Simulation summary

Formula	Case	Theory	Remark	Impurity segregation energy with respect to the substitutional position in bulk Cu (negative = attractive) [eV]
S located at the Σ5 (001) twist grain boundary of fcc Cu	one solute per 0.64 nm² of GB, occupying the most loosely packed Cu site	DFT (r2SCAN)	this method missed its lab check	-0.29